Calculated properties

EI fragmentation pathway CaF + e⁻ → Ca⁺ + F + 2e⁻ (gas phase) by PBE0-D3(BJ)//ωB97X-D3(BJ) (remark: not checked against measurements) -> 0 K thermochemical limit for the reaction 11.53 eV
e + WO2H → H + WO2+ + 2e (dissociative ionization, gas phase) by ωB97M-V//ωB97X-D3(BJ) (remark: not checked against measurements) -> 0 K thermochemical limit for the reaction 12.15 eV
NO⁻ + Mo(CO) fragmentation channel in DEA to gaseous Mo(CO)(NO) by ωB97M-V//ωB97X-D3(BJ) (remark: not checked against measurements; unsure, as CCSD(T) disagrees; a ground state's spin is unsure) -> 0 K thermochemical limit for the reaction 2.45 eV
gas-phase dissociative ionization e⁻ + Sn(allyl)Cl3 → Sn(allyl)Cl2⁺ (rearranged) + Cl + 2 e⁻ by PBE0-D3(BJ)//ωB97X-D3(BJ) (remark: not checked against measurements) -> 0 K thermochemical limit for the reaction 10.72 eV
the gas-phase dissociative electron attachment e⁻ + SiHClI2 → SiHClI + I⁻ by r2SCAN-D4//ωB97X-D3(BJ) (remark: not checked against measurements) -> 0 K thermochemical limit for the reaction -0.07 eV
the gas-phase ion-pair formation e⁻ + RuCl2Br → RuCl2⁺ + Br⁻ + e⁻ by r2SCAN-D4//ωB97X-D3(BJ) (remark: not checked against measurements) -> 0 K thermochemical limit for the reaction 8.44 eV
gas-phase dissociative ionization e⁻ + SeH(SMe) → SeH + SMe⁺ + 2 e⁻ by CCSD(T)//ωB97X-D3(BJ) (remark: not checked against measurements) -> 0 K thermochemical limit for the reaction 11.52 eV
reaction CF3OCH3(g) + e⁻ → CF3⁻(g) + OCH3(g), parent molecule: methyl trifluoromethyl ether by PBE0-D3(BJ)//ωB97X-D3(BJ) (remark: not checked against measurements) -> 0 K thermochemical limit for the reaction 2.71 eV
gas-phase dissociative ionization e⁻ + AlCl2(OiPr) → AlCl(OiPr)⁺ (rearranged) + Cl + 2 e⁻ by CCSD(T)//ωB97X-D3(BJ) (remark: not checked against measurements) -> 0 K thermochemical limit for the reaction 12.14 eV
the gas-phase dissociative electron attachment e⁻ + FeS2 → FeS + S⁻ by PBE0-D3(BJ)//ωB97X-D3(BJ) (remark: not checked against measurements; a ground state's spin is unsure) -> 0 K thermochemical limit for the reaction 0.80 eV
gas-phase dissociative electron attachment e⁻ + SeMeCl → SeCl⁻ + CH3 by PBE0-D3(BJ)//ωB97X-D3(BJ) (remark: not checked against measurements) -> 0 K thermochemical limit for the reaction 0.24 eV
gas-phase EI fragmentation pathway BOCl + e⁻ → BCl + O⁺ + 2e⁻ by PBE0-D3(BJ)//ωB97X-D3(BJ) (remark: not checked against measurements) -> 0 K thermochemical limit for the reaction 22.07 eV
the gas-phase dissociative electron attachment e⁻ + SrCp2 → SrCp + Cp⁻ by PBE0-D3(BJ)//ωB97X-D3(BJ) (remark: not checked against measurements) -> 0 K thermochemical limit for the reaction 1.98 eV
the gas-phase dissociative ionization e⁻ + AsH2(iPr) → AsH2 + iPr⁺ + 2 e⁻ by r2SCAN-D4//ωB97X-D3(BJ) (remark: not checked against measurements) -> 0 K thermochemical limit for the reaction 9.62 eV
gas-phase dissociative ionization e⁻ + TeCl(OEt) → TeCl⁺ + OEt + 2 e⁻ by B2GP-PLYP-D3(BJ)//ωB97X-D3(BJ) (remark: not checked against measurements; a structure keeps a stray imaginary mode) -> 0 K thermochemical limit for the reaction 11.07 eV
the gas-phase ion-pair formation e⁻ + WHF → WF⁺ + H⁻ + e⁻ by CCSD(T)//ωB97X-D3(BJ) (remark: not checked against measurements) -> 0 K thermochemical limit for the reaction 10.34 eV
gas-phase dissociative electron attachment e⁻ + WOCl4(NHMe2) → WCl4(NHMe2) + O⁻ by PBE0-D3(BJ)//ωB97X-D3(BJ) (remark: not checked against measurements) -> 0 K thermochemical limit for the reaction 4.22 eV
the gas-phase dissociative electron attachment e⁻ + ZnCl(NSi2H6) → Zn(NSi2H6)⁻ + Cl by PBE0-D3(BJ)//ωB97X-D3(BJ) (remark: not checked against measurements) -> 0 K thermochemical limit for the reaction 2.41 eV
gas-phase EI fragmentation pathway SnH2(SiH3) + e⁻ → SnH(SiH3) + H⁺ + 2e⁻ by r2SCAN-D4//ωB97X-D3(BJ) (remark: not checked against measurements) -> 0 K thermochemical limit for the reaction 15.86 eV
electron ionization of gaseous GaH2(OH) with neutral loss of GaH2 to leave OH⁺ and 2 free electrons by CCSD(T)//ωB97X-D3(BJ) (remark: not checked against measurements) -> 0 K thermochemical limit for the reaction 17.60 eV
the gas-phase ion-pair formation e⁻ + Ga(allyl)Me2 → Ga(allyl)Me⁺ + CH3⁻ + e⁻ by ωB97M-V//ωB97X-D3(BJ) (remark: not checked against measurements) -> 0 K thermochemical limit for the reaction 9.03 eV
gas-phase ion-pair formation e⁻ + nPrOH → CH2CH2OH⁺ (rearranged) + CH3⁻ + e⁻, parent molecule: 1-propanol by CCSD(T)//ωB97X-D3(BJ) (remark: not checked against measurements) -> 0 K thermochemical limit for the reaction 10.15 eV
dissociative electron attachment to gas-phase SiBr4 yielding Br⁻ and SiBr3 by PBE0-D3(BJ)//ωB97X-D3(BJ) (remark: not checked against measurements) -> 0 K thermochemical limit for the reaction 0.42 eV
OH⁻ + InF(OH) fragmentation channel in DEA to gaseous InF(OH)2 by r2SCAN-D4//ωB97X-D3(BJ) (remark: not checked against measurements) -> 0 K thermochemical limit for the reaction 1.68 eV